Simulation summary

formula  system  functional  remark  apparent activation energy relative to the separated neutral dangling bond and gas-phase H₂O [eV]
silicon dangling bond with two O back-bonds and one Si back-bond near the SiO₂/Si(110) interface  1.4 Å into the amorphous SiO2 from interface 1, total charge 0, reaction: Si• + H2O → Si-OH + H  LC-ωPBE  one path at one site in one model; the released atom ends up bonded, not free; an end point may not be fully relaxed; more than one step, with one saddle converged; not checked against measurements  0.57